First-principles data

With DFT (PBEsol), we obtain for Sn4Si3Ge5 in Cm an E_f of 0.09 eV per atom.

Calculations on the (0 0 1) surface plane of monoclinic K1 Na1 O6 Ru2 in C2/c (13.7 Å film) with DFT-LDA (remark: not the ground state) yield an ionization potential (IP) of 4.53 eV.

Calculations on the (101̄0) surface plane of trigonal Pd1 Pt2 Sn6 in P3̄m1 (3.9 Å film) with DFT-LDA yield a mean density of states in a window of roughly ±0.2 eV centred on EF of 0.488 states/eV per atom.

With DFT (PBEsol), we obtain for the (111) surface of Ca6Mg2N in Fm-3m (17.7 Å film) a workfunction of 3.32 eV.

Calculations on the (1 0 1) surface plane of tetragonal Co3 Ni2 Pd1 in P4/mmm (4.9 Å film) with DFT (PBEsol) yield a mean density of states in a window of roughly ±0.2 eV centred on EF of 1.264 states/eV per atom, a spin polarization near EF of -74.62 % and a maximum local spin moment of 1.913 μB.

Calculations on the Sc_Fe defect in alpha-BiFeO₃ (1 in 8) with r2SCAN meta-GGA yield a total magnetic moment per cell of 5 μB and a maximum local spin moment of 3.916 μB.

Calculations on the neutral V_Au defect in tetragonal Au1 Mo1 Ti2 in P4/mmm (32-atom cell) with MGGAC yield a mean density of states in a window of roughly ±0.4 eV centred on EF of 0.827 states/eV per atom.

With DFT (PBEsol), we obtain for tetragonal In1 Pu1 in P4/mmm a mean density of states in a window of roughly ±0.2 eV centred on EF of 2.415 states/eV per atom, a Fermi-surface average of vF of 1.694 10⁵ m/s, a spin polarization near EF of 81.89 % and a maximum local spin moment of 5.186 μB.

Calculations on the Ag_Mg defect in ilmenite-type MgTiO₃ (1 in 8) with AM05 (remark: doubtful: it includes the strain energy of another functional's geometry) yield a substitution energy E_sub of 6.49 eV.

Calculations on the Cd_In defect in rhombohedral Ga1 In1 P2 in R3̄m (1 in 8) with DFT-LDA (remark: doubtful: it includes the strain energy of another functional's geometry) yield a substitution energy E_sub of 0.44 eV.

With r2SCAN meta-GGA, we obtain for the (110) surface of CoNi2Cu2Al5 in P4mm (4.1 Å film) a workfunction of 4.77 eV.

With r2SCAN meta-GGA, we obtain for the (1 1 0) surface plane of orthorhombic Hf3 N1 Si1 in Cmcm (12.9 Å film) a calculated E_gap of 0.00 eV.

Calculations on the (0 1 0) surface plane of monoclinic Ga2 La3 Rh4 in C2/m (6.3 Å film) with PET-OMat-S (machine-learned potential) yield a surface energy σ of 1.03 J m-2.

With r2SCAN meta-GGA, we obtain for the Zn_Pd defect (13-fold site) in orthorhombic Al1 Au2 Pd3 in Cmmm (8.33% Zn) a lattice constant a of 4.122 Å, a b lattice parameter of 12.24 Å, a lattice parameter c of 7.389 Å, an average distance from the impurity site to the 13 nearest atoms of 2.866 Å and an atomic volume change ΔΩ/Ω0 of 0.083 %.

Calculations on the (0 0 1) surface plane of monoclinic C4 Ti2 V3 in C2/m (12.7 Å film) with vdW-DF3-opt1 yield a mean density of states in a window of roughly ±0.2 eV centred on EF of 0.624 states/eV per atom.

With PET-OMat-S (machine-learned potential), we obtain for orthorhombic Nb2 Ni1 Si2 in Immm a Hill-averaged shear modulus GH of 109.1 GPa, a polycrystalline Young's modulus (Hill) of 274.7 GPa and a ν_VRH of 0.259.